DFT results

## gold monosulfide (AuS) (space group No. 12), temperature: 300
Boltzmann equation in PET-MAD, on a structure that the potential relaxed and DFT didn't results
directionally averaged lattice contribution to the thermal conductivity at 300 K (MLFF + BTE): 8.74 W m-1 K-1
lattice contribution to the thermal conductivity at 300 K, maximum over all directions (Boltzmann transport, machine-learnt potential): 23.44 W m-1 K-1
lowest principal lattice thermal conductivity (LTC) at 300 K from a phonon BTE calculation with a machine learning potential (MLP): 1.04 W m-1 K-1
max/min LTC anisotropy at 300 K (MLIP-BTE): 22.50
isotopically pure mean κL at 300 K (MLIP, BTE): 8.79 W m-1 K-1
average phonon linewidth-to-frequency ratio at 300 K from the Boltzmann transport equation with a machine-learned interatomic potential: 0.93 %

## BaSrTe2 (space group P4/mmm), temperature: 300
Boltzmann equation in PET-MAD, on a structure that the potential relaxed and DFT didn't results
directionally averaged lattice contribution to the thermal conductivity at 300 K (MLFF + BTE): 5.44 W m-1 K-1
lattice contribution to the thermal conductivity at 300 K, maximum over all directions (Boltzmann transport, machine-learnt potential): 6.17 W m-1 K-1
lowest principal lattice thermal conductivity (LTC) at 300 K from a phonon BTE calculation with a machine learning potential (MLP): 3.96 W m-1 K-1
max/min LTC anisotropy at 300 K (MLIP-BTE): 1.56
isotopically pure mean κL at 300 K (MLIP, BTE): 5.53 W m-1 K-1
average phonon linewidth-to-frequency ratio at 300 K from the Boltzmann transport equation with a machine-learned interatomic potential: 1.34 %

## Be2GeO4 (space group No. 148), temperature: 300
Boltzmann equation in PET-MAD, on a structure that the potential relaxed and DFT didn't results
directionally averaged lattice contribution to the thermal conductivity at 300 K (MLFF + BTE): 30.58 W m-1 K-1
lattice contribution to the thermal conductivity at 300 K, maximum over all directions (Boltzmann transport, machine-learnt potential): 39.70 W m-1 K-1
lowest principal lattice thermal conductivity (LTC) at 300 K from a phonon BTE calculation with a machine learning potential (MLP): 26.02 W m-1 K-1
max/min LTC anisotropy at 300 K (MLIP-BTE): 1.53
isotopically pure mean κL at 300 K (MLIP, BTE): 32.14 W m-1 K-1
average phonon linewidth-to-frequency ratio at 300 K from the Boltzmann transport equation with a machine-learned interatomic potential: 0.40 %

## MgP2N4 (space group No. 82), temperature: 300
Boltzmann equation in PET-MAD, on a structure that the potential relaxed and DFT didn't results
directionally averaged lattice contribution to the thermal conductivity at 300 K (MLFF + BTE): 28.30 W m-1 K-1
lattice contribution to the thermal conductivity at 300 K, maximum over all directions (Boltzmann transport, machine-learnt potential): 28.52 W m-1 K-1
lowest principal lattice thermal conductivity (LTC) at 300 K from a phonon BTE calculation with a machine learning potential (MLP): 27.86 W m-1 K-1
max/min LTC anisotropy at 300 K (MLIP-BTE): 1.02
isotopically pure mean κL at 300 K (MLIP, BTE): 28.78 W m-1 K-1
average phonon linewidth-to-frequency ratio at 300 K from the Boltzmann transport equation with a machine-learned interatomic potential: 1.10 %

## AgNdTe2 (space group P3m1), temperature: 300
Boltzmann equation in PET-OMat, on a structure that the potential relaxed and DFT didn't results
directionally averaged lattice contribution to the thermal conductivity at 300 K (MLFF + BTE): 0.94 W m-1 K-1
lattice contribution to the thermal conductivity at 300 K, maximum over all directions (Boltzmann transport, machine-learnt potential): 1.08 W m-1 K-1
lowest principal lattice thermal conductivity (LTC) at 300 K from a phonon BTE calculation with a machine learning potential (MLP): 0.67 W m-1 K-1
max/min LTC anisotropy at 300 K (MLIP-BTE): 1.62
isotopically pure mean κL at 300 K (MLIP, BTE): 0.94 W m-1 K-1
average phonon linewidth-to-frequency ratio at 300 K from the Boltzmann transport equation with a machine-learned interatomic potential: 5.62 %

## SrCdZnSb2 (space group No. 156), temperature: 300
Boltzmann equation in PET-MAD, on a structure that the potential relaxed and DFT didn't results
directionally averaged lattice contribution to the thermal conductivity at 300 K (MLFF + BTE): 1.46 W m-1 K-1
lattice contribution to the thermal conductivity at 300 K, maximum over all directions (Boltzmann transport, machine-learnt potential): 1.75 W m-1 K-1
lowest principal lattice thermal conductivity (LTC) at 300 K from a phonon BTE calculation with a machine learning potential (MLP): 0.88 W m-1 K-1
max/min LTC anisotropy at 300 K (MLIP-BTE): 1.99
isotopically pure mean κL at 300 K (MLIP, BTE): 1.47 W m-1 K-1
average phonon linewidth-to-frequency ratio at 300 K from the Boltzmann transport equation with a machine-learned interatomic potential: 4.41 %

## CsKAl2O4 (space group No. 2), temperature: 300
Boltzmann equation in PET-MAD, on a structure that the potential relaxed and DFT didn't results
directionally averaged lattice contribution to the thermal conductivity at 300 K (MLFF + BTE): 1.94 W m-1 K-1
lattice contribution to the thermal conductivity at 300 K, maximum over all directions (Boltzmann transport, machine-learnt potential): 2.86 W m-1 K-1
lowest principal lattice thermal conductivity (LTC) at 300 K from a phonon BTE calculation with a machine learning potential (MLP): 0.46 W m-1 K-1
max/min LTC anisotropy at 300 K (MLIP-BTE): 6.29
isotopically pure mean κL at 300 K (MLIP, BTE): 1.94 W m-1 K-1
average phonon linewidth-to-frequency ratio at 300 K from the Boltzmann transport equation with a machine-learned interatomic potential: 4.02 %

## Ge2As3P (space group No. 8), temperature: 300
Boltzmann equation in PET-MAD, on a structure that the potential relaxed and DFT didn't results
directionally averaged lattice contribution to the thermal conductivity at 300 K (MLFF + BTE): 9.87 W m-1 K-1
lattice contribution to the thermal conductivity at 300 K, maximum over all directions (Boltzmann transport, machine-learnt potential): 14.55 W m-1 K-1
lowest principal lattice thermal conductivity (LTC) at 300 K from a phonon BTE calculation with a machine learning potential (MLP): 1.46 W m-1 K-1
max/min LTC anisotropy at 300 K (MLIP-BTE): 9.96
isotopically pure mean κL at 300 K (MLIP, BTE): 10.01 W m-1 K-1
average phonon linewidth-to-frequency ratio at 300 K from the Boltzmann transport equation with a machine-learned interatomic potential: 0.87 %

## CsZn2GaSiAs2S2 (space group No. 156), temperature: 300
Boltzmann equation in PET-MAD, on a structure that the potential relaxed and DFT didn't results
directionally averaged lattice contribution to the thermal conductivity at 300 K (MLFF + BTE): 5.54 W m-1 K-1
lattice contribution to the thermal conductivity at 300 K, maximum over all directions (Boltzmann transport, machine-learnt potential): 7.03 W m-1 K-1
lowest principal lattice thermal conductivity (LTC) at 300 K from a phonon BTE calculation with a machine learning potential (MLP): 2.57 W m-1 K-1
max/min LTC anisotropy at 300 K (MLIP-BTE): 2.73
isotopically pure mean κL at 300 K (MLIP, BTE): 5.67 W m-1 K-1
average phonon linewidth-to-frequency ratio at 300 K from the Boltzmann transport equation with a machine-learned interatomic potential: 1.32 %

## MgCoGaO4 (space group No. 91), temperature: 300
Boltzmann equation in PET-MAD, on a structure that the potential relaxed and DFT didn't results
directionally averaged lattice contribution to the thermal conductivity at 300 K (MLFF + BTE): 26.63 W m-1 K-1
lattice contribution to the thermal conductivity at 300 K, maximum over all directions (Boltzmann transport, machine-learnt potential): 30.36 W m-1 K-1
lowest principal lattice thermal conductivity (LTC) at 300 K from a phonon BTE calculation with a machine learning potential (MLP): 24.76 W m-1 K-1
max/min LTC anisotropy at 300 K (MLIP-BTE): 1.23
isotopically pure mean κL at 300 K (MLIP, BTE): 26.88 W m-1 K-1
average phonon linewidth-to-frequency ratio at 300 K from the Boltzmann transport equation with a machine-learned interatomic potential: 0.88 %

## MgTiSb2O8 (space group Cmmm), temperature: 300, grain: 20
Boltzmann equation in PET-MAD, on a structure that the potential relaxed and DFT didn't results
directionally averaged lattice contribution to the thermal conductivity at 300 K (MLFF + BTE): 22.07 W m-1 K-1
lattice contribution to the thermal conductivity at 300 K, maximum over all directions (Boltzmann transport, machine-learnt potential): 28.96 W m-1 K-1
lowest principal lattice thermal conductivity (LTC) at 300 K from a phonon BTE calculation with a machine learning potential (MLP): 15.15 W m-1 K-1
max/min LTC anisotropy at 300 K (MLIP-BTE): 1.91
isotopically pure mean κL at 300 K (MLIP, BTE): 22.32 W m-1 K-1
average phonon linewidth-to-frequency ratio at 300 K from the Boltzmann transport equation with a machine-learned interatomic potential: 1.15 %

## PdPtS2 (space group Pmmm), temperature: 300
Boltzmann equation in PET-MAD, on a structure that the potential relaxed and DFT didn't results
directionally averaged lattice contribution to the thermal conductivity at 300 K (MLFF + BTE): 42.81 W m-1 K-1
lattice contribution to the thermal conductivity at 300 K, maximum over all directions (Boltzmann transport, machine-learnt potential): 54.23 W m-1 K-1
lowest principal lattice thermal conductivity (LTC) at 300 K from a phonon BTE calculation with a machine learning potential (MLP): 35.28 W m-1 K-1
max/min LTC anisotropy at 300 K (MLIP-BTE): 1.54
isotopically pure mean κL at 300 K (MLIP, BTE): 45.51 W m-1 K-1
average phonon linewidth-to-frequency ratio at 300 K from the Boltzmann transport equation with a machine-learned interatomic potential: 0.32 %

## LaTa3O6 (space group No. 182), temperature: 300
Boltzmann equation in PET-MAD, on a structure that the potential relaxed and DFT didn't results
directionally averaged lattice contribution to the thermal conductivity at 300 K (MLFF + BTE): 16.67 W m-1 K-1
lattice contribution to the thermal conductivity at 300 K, maximum over all directions (Boltzmann transport, machine-learnt potential): 22.56 W m-1 K-1
lowest principal lattice thermal conductivity (LTC) at 300 K from a phonon BTE calculation with a machine learning potential (MLP): 4.88 W m-1 K-1
max/min LTC anisotropy at 300 K (MLIP-BTE): 4.63
isotopically pure mean κL at 300 K (MLIP, BTE): 17.18 W m-1 K-1
average phonon linewidth-to-frequency ratio at 300 K from the Boltzmann transport equation with a machine-learned interatomic potential: 0.73 %

## Mg2TeSe (space group No. 122), temperature: 300
Boltzmann equation in PET-MAD, on a structure that the potential relaxed and DFT didn't results
directionally averaged lattice contribution to the thermal conductivity at 300 K (MLFF + BTE): 11.54 W m-1 K-1
lattice contribution to the thermal conductivity at 300 K, maximum over all directions (Boltzmann transport, machine-learnt potential): 11.86 W m-1 K-1
lowest principal lattice thermal conductivity (LTC) at 300 K from a phonon BTE calculation with a machine learning potential (MLP): 10.88 W m-1 K-1
max/min LTC anisotropy at 300 K (MLIP-BTE): 1.09
isotopically pure mean κL at 300 K (MLIP, BTE): 12.15 W m-1 K-1
average phonon linewidth-to-frequency ratio at 300 K from the Boltzmann transport equation with a machine-learned interatomic potential: 0.64 %

## Al2SiO5 (space group No. 57), temperature: 300
Boltzmann equation in PET-MAD, on a structure that the potential relaxed and DFT didn't results
directionally averaged lattice contribution to the thermal conductivity at 300 K (MLFF + BTE): 22.78 W m-1 K-1
lattice contribution to the thermal conductivity at 300 K, maximum over all directions (Boltzmann transport, machine-learnt potential): 32.06 W m-1 K-1
lowest principal lattice thermal conductivity (LTC) at 300 K from a phonon BTE calculation with a machine learning potential (MLP): 17.18 W m-1 K-1
max/min LTC anisotropy at 300 K (MLIP-BTE): 1.87
isotopically pure mean κL at 300 K (MLIP, BTE): 22.84 W m-1 K-1
average phonon linewidth-to-frequency ratio at 300 K from the Boltzmann transport equation with a machine-learned interatomic potential: 0.85 %
measured: Al2SiO5 (sillimanite, Pnma): thermal conductivity = 9.09 W/(m K) (polycrystal, 298 K)

## ZnSeO4 (space group I-4), temperature: 300
Boltzmann equation in PET-MAD, on a structure that the potential relaxed and DFT didn't results
directionally averaged lattice contribution to the thermal conductivity at 300 K (MLFF + BTE): 1.50 W m-1 K-1
lattice contribution to the thermal conductivity at 300 K, maximum over all directions (Boltzmann transport, machine-learnt potential): 1.65 W m-1 K-1
lowest principal lattice thermal conductivity (LTC) at 300 K from a phonon BTE calculation with a machine learning potential (MLP): 1.21 W m-1 K-1
max/min LTC anisotropy at 300 K (MLIP-BTE): 1.36
isotopically pure mean κL at 300 K (MLIP, BTE): 1.51 W m-1 K-1
average phonon linewidth-to-frequency ratio at 300 K from the Boltzmann transport equation with a machine-learned interatomic potential: 6.99 %